{"compound": "As1 Br4 Na1", "space_group": "C2/c, no. 15", "method": "r2SCAN+rVV10", "monolayer thickness between outermost atomic centers [angstrom]": 5.91, "interlayer spacing in the crystal [angstrom]": 7.73, "minimum interlayer atom–atom distance [angstrom]": 3.84}
{"compound": "H-type La2Si2O7", "system": "missing oxygen atom (V(O)), Wyckoff position 2i (0.06, 0.98, 0.15)", "method": "DD-RSH-CAM", "remark": "further charges may be stable", "(+2/+1) thermodynamic transition level above the valence band edge [eV]": 3.89, "(+2/+1) thermodynamic transition level below the conduction band edge [eV]": 4.66, "(+1/0) thermodynamic transition level above the valence band edge [eV]": 4.67, "(+1/0) thermodynamic transition level below the conduction band edge [eV]": 3.88, "(0/-1) thermodynamic transition level above the valence band edge [eV]": 7.36, "(0/-1) thermodynamic transition level below the conduction band edge [eV]": 1.19}
{"compound": "ZrOS", "space_group": "P213", "system": "Al on Zr's site, in the growth that favours it most", "method": "r2SCAN with HSE06 band edges", "remark": "further charges may be stable", "ΔEf(q = +1) with the Fermi energy at the VBM [eV]": 3.81, "ΔEf(q = 0) with the Fermi energy at the VBM [eV]": 3.00, "ΔEf(q = -1) with the Fermi energy at the VBM [eV]": 3.74}
{"compound": "MoNi3", "space_group": "Pmmn", "system": "(010) surface, ending in MoNi over 2 Ni", "method": "r2SCAN", "workfunction [eV]": 4.17}
{"compound": "I2 O6 S1", "space_group": "C2/c, no. 15", "system": "carbon on the oxygen site (C(O)), Wyckoff site 8f, x = 0.02, y = 0.36, z = 0.15, chemical potentials fixed by the decomposition phases", "method": "r2SCAN+rVV10 with HSE06 band edges", "remark": "further charges may be stable", "formation energy with the Fermi level at midgap [eV]": 9.07}
{"compound": "Ga1 N1", "system": "Si(i) migration, 2+ charge state", "method": "RPA+ on HSE06's orbitals", "remark": "In r2SCAN a form with the displaced host atom further from the guest, or the host further rearranged, lies up to 0.3 eV below the lowest compact form; this method missed its lab check", "(0 0 1) in-plane migration barrier [eV]": 1.14}
{"compound": "Ge", "system": "gallium at a substitutional site complexed with a monovacancy (Ga(Ge)–V(Ge))", "method": "HSE06", "remark": "another spin is within 0.1 eV", "total magnetic moment in charge state -1 [μ_B]": 0}
{"compound": "F3 Ge1 Tl1", "space_group": "P2_1/m, no. 11", "method": "r2SCAN+rVV10", "calculated band gap of the monolayer [eV]": 4.79, "calculated minimum direct band gap of the monolayer [eV]": 4.80, "calculated single-layer band gap including spin-orbit interaction [eV]": 4.60}
{"compound": "orthorhombic ZnGeN2", "space_group": "Pna2_1, no. 33", "system": "nitrogen antisite on the zinc site (N(Zn))", "method": "r2SCAN with HSE06 band edges", "PL FWHM (300 K, hole capture, initial charge 0) [eV]": 0.50}
{"compound": "Ag1 As3 K2 Se6", "space_group": "P2_1/c, no. 14", "system": "fluorine on the selenium site (F(Se)), reduced coordinates (0.09, 0.22, 0.06), position 4e", "method": "HSE06", "(+1/-1) thermodynamic transition level above the valence band edge [eV]": 1.31, "(+1/-1) thermodynamic transition level below the conduction band edge [eV]": 0.82}
{"compound": "Cu2 Ga2 Se1 Te3(001) surface", "space_group": "C2, no. 5", "system": "Te termination above Ga, from the bulk band edges", "method": "HSE06", "VBM depth below vacuum [eV]": 5.28}
{"compound": "B3 Ni7(10-10) surface", "space_group": "P6_3mc, no. 186", "system": "Ni termination above 2 Ni", "method": "r2SCAN", "half the trace of the surface stress tensor (tensile positive) [N/m]": 2.5}
{"compound": "SrCaPt", "space_group": "Pnma", "system": "(001) surface, ending in Sr over Pt", "method": "r2SCAN", "half the trace of the surface stress tensor (tensile positive) [N/m]": 0.6}
{"compound": "Hg1 P14 Pb1", "space_group": "Pnma, no. 62", "system": "silicon on the phosphorus site (Si(P)), 4c (0.09, 0.25, 0.39)", "method": "r2SCAN with HSE06 band edges", "remark": "further charges may be stable", "emission linewidth at 300 K for electron capture by the 0 charge state [eV]": 0.29}
{"compound": "In1 Si1 Te1", "space_group": "R-3m, no. 166", "system": "fluorine on the tellurium site (F(Te))", "method": "r2SCAN+rVV10 with HSE06 band edges", "(+1/-1) thermodynamic transition level above the valence band edge [eV]": 0.59, "(+1/-1) thermodynamic transition level below the conduction band edge [eV]": 0.31}
{"compound": "MnGa2Se4", "space_group": "P-42m", "system": "(110) surface, ending in half a plane of MnSe2 over Se, from the bulk band edges", "method": "HSE06", "VBM depth below vacuum [eV]": 6.59}
{"compound": "C", "space_group": "Fd-3m", "system": "Be on C's site next to O on C's site", "method": "r2SCAN", "Eb for Be(C)^0 + O(C)^+1 -> (Be(C)-O(C))^+1 (> 0 is attractive) [eV]": 4.54, "Eb for Be(C)^-1 + O(C)^+1 -> (Be(C)-O(C))^0 (> 0 is attractive) [eV]": 5.18, "Eb for Be(C)^-1 + O(C)^0 -> (Be(C)-O(C))^-1 (> 0 is attractive) [eV]": 5.00, "Eb for Be(C)^-2 + O(C)^0 -> (Be(C)-O(C))^-2 (> 0 is attractive) [eV]": 2.79}
{"compound": "defect chalcopyrite ZnAl2Te4", "system": "tellurium antisite on the aluminum site (Te(Al)), 2b site (0, 0, 0.5), under growth conditions most favorable to the defect", "method": "r2SCAN+rVV10 with HSE06 band edges", "remark": "further charges may be stable", "ΔEf(q = +2) with the Fermi energy at the VBM [eV]": 0.93, "ΔEf(q = +1) with the Fermi energy at the VBM [eV]": 0.72, "ΔEf(q = 0) with the Fermi energy at the VBM [eV]": 1.53, "ΔEf(q = -1) with the Fermi energy at the VBM [eV]": 2.84, "ΔEf(q = -2) with the Fermi energy at the VBM [eV]": 4.92, "ΔEf(q = -3) with the Fermi energy at the VBM [eV]": 6.96}
{"compound": "Cu1 P1 S3", "space_group": "P4_2/mnm, no. 136", "system": "P–S exchange defect, charge: 0", "method": "r2SCAN", "formation energy of a close antisite pair [eV]": 3.39}
{"compound": "Au2 Pd1 Y1(010) surface", "space_group": "Pmmn, no. 59", "system": "a half layer of Au termination above YPd", "method": "r2SCAN", "surface formation energy [J/m^2]": 1.31}
{"compound": "sinoite (Si2ON2)", "system": "ruthenium on the silicon site (Ru(Si))", "method": "r2SCAN with HSE06 band edges", "zero-phonon line for hole capture in charge state -1 [eV]": 3.75, "reorganization energy for hole capture by the q = -1 defect [eV]": 1.17, "⟨ħω⟩ (h⁺ capture, initial q = -1) [meV]": 77, "Huang–Rhys factor (lower bound) for hole capture in the -1 charge state": 15.3, "crossing-point barrier for nonradiative multiphonon hole capture by the center in charge state -1 [eV]": 1.42, "emission peak energy for radiative hole capture in charge state -1 [eV]": 2.58}
{"compound": "As1 Ga1", "system": "beryllium on the gallium site complexed with oxygen on the arsenic site (Be(Ga)–O(As))", "method": "HSE06", "Eb for p-type limit, EF = Ev (> 0 is attractive) [eV]": 0.61, "Eb for EF = Ev + Eg/2 (> 0 is attractive) [eV]": 0.61, "Eb for neutral defects (> 0 is attractive) [eV]": 1.66}
{"compound": "Mn3As2", "space_group": "C2/m", "system": "(101) surface, ending in As over As and 2 Mn", "method": "r2SCAN", "workfunction [eV]": 4.50}
{"compound": "Rb2(C6HO4Cl2)2(C6H2O4Cl2)·6H2O", "space_group": "P-1", "system": "C vacancy, site 2i at 0.48 0.1 0.15, in equilibrium with the phases into which the crystal would decompose", "method": "r2SCAN+rVV10 with HSE06 band edges", "ΔEf(q = +1) with the Fermi energy at the VBM [eV]": -0.48, "ΔEf(q = 0) with the Fermi energy at the VBM [eV]": -0.01}